Simulation summary

Q: What does optB88-vdW//rev-vdW-DF2 give for the reaction of adsorbed NH3 with adsorbed F to give adsorbed NH2 and HF on silicon-terminated PtSi(011) (lattice constants b < a < c) (remark: the same calculation in rev-vdW-DF2 missed its lab check; the saddle is mainly another motion than the bond's breaking; the top lies below the separated reactants or products)?
A: The ΔE‡ from the separately adsorbed reactants is 1.42 eV.

Q: What does HSE06 ΔSCF give for a Si atom (bonded to 1 H at 1.60 Å and 3 Si at 2.34 to 2.35 Å; bonded to the added H; 8.8 Å into the Si from the interface) at interstitial H (charge +1; 8.0 Å into the Si from the interface) in a stack of Si4O5N2 on (001) silicon (remark: atoms' shifts narrowly missed their lab check; one small model of the interface; the frozen core made Si's shifts 12% too large in test molecules)?
A: The Si 2p CLS vs. the same atom with the defect absent is 1.10 eV.

Task: estimate the PBEsol result for polar orthorhombic (Pca21) ZrO2 with La on 12.5% of the cation sites and F on 6.25% of the anion sites (stress-free, one Zr28La4O60F4 SQS, monodomain, 1 = long axis, 3 = polarization direction with fluorite as the nonpolar reference) (remark: not checked against measurements).
Answer: elastic stiffness coefficient c11 (Voigt notation) 298 GPa, elastic stiffness coefficient c22 (Voigt notation) 328 GPa, elastic stiffness coefficient c33 (Voigt notation) 340 GPa, elastic stiffness coefficient c23 (Voigt notation) 129 GPa, elastic stiffness coefficient c13 (Voigt notation) 108 GPa and elastic stiffness coefficient c12 (Voigt notation) 123 GPa

Task: estimate the r2SCAN + Boltzmann transport result for bcc Mo(100) roughened by a half-monolayer strip of its own atoms between two straight steps (terrace width of about 12.6 Å, 79 Å² surface unit cell) (remark: this method missed its lab check; the bare face reconstructs in a wider cell).
Answer: non-specularity 1 − p of electron scattering (0 if specular) 0.790, direction-averaged (ρ − ρ_bulk)·d per surface of a thick film 10.10 μΩ cm nm, excess resistivity–thickness product per surface in the thick-film limit, with current along the [001] step edges 9.83 μΩ cm nm and excess resistivity–thickness product per surface in the thick-film limit, with current along [010] normal to the step edges 10.37 μΩ cm nm

Task: estimate the HISS result for C on O's site with added F near the interface of amorphous Al2O3 on amorphous InGaZnO4 (2.8 Å into the amorphous InGaZnO4 from interface 1) (remark: one site in one model; includes a wider rearrangement of the stack; an unsure charge correction; not checked against measurements).
Answer: dissociation energy for release of a free F atom, defect charge q = +4 in both initial and final states 3.44 eV, binding energy with respect to atomic F (positive = exothermic binding) at EF = EV of amorphous InGaZnO4 3.44 eV, dissociation energy for release of a free F atom, EF at midgap of a-InGaZnO4 3.84 eV and energy released on binding a free F atom, with the Fermi level at the conduction-band minimum of amorphous InGaZnO4 5.62 eV

Task: estimate the r2SCAN+rVV10 result for Zn-Ti co-doped h-BN-like AlN (25% Zn, 25% Ti of cation sites), constrained to be planar (relaxed lattice parameters and positions (zero stress), one Al24Zn12Ti12N48 SQS, no configurational averaging).
Answer: effective coordination number around Al 4.5, mean bond distance of Al to its bonded neighbours 1.951 Å, effective coordination number around Zn 4.6, mean bond distance of Zn to its bonded neighbours 2.077 Å, effective coordination number around Ti 4.5 and mean bond distance of Ti to its bonded neighbours 1.974 Å

Q: What does transition-state theory on r2SCAN+rVV10 give for the reaction Ru(tmm)(CO)3 → Ru(CO)3* + tmm* (Ru(tmm)(CO)3 = tricarbonyl(trimethylenemethane)ruthenium) at a full inhibitor layer of butylphosphonic acid (bound by BuPO3H2 → PC4H10O3* + ½ H2; 5.4 per nm²) on clean Cu(111) surface (lateral cell area 1.48 nm², under 10 Pa of gas) (remark: not checked against measurements; a surface atom is drawn up, over an unknown barrier; from a constrained structure, not a true saddle; its electronic state is in doubt; with estimated vibrations)?
A: The Arrhenius activation energy Ea with the adsorbed state as initial state, T = 250 °C is 3.38 eV, the lg(A/s⁻¹) for the forward reaction of the adsorbed reactant, T = 250 °C is 13.3, the log k (base 10, k in s⁻¹) for the surface reaction from the adsorbed state at 250 °C is -19.3 and the log10 of the reactive sticking coefficient at 250 °C is -34.3.

Task: estimate the ωB97M(2)//PBE0-D3(BJ) result for the gas-phase reaction MoCl(NMe2)4 → Mo(NMe2)4 + Cl (remark: the functionals disagree widely).
Answer: reaction enthalpy for bond cleavage at 298 K 292.0 kJ/mol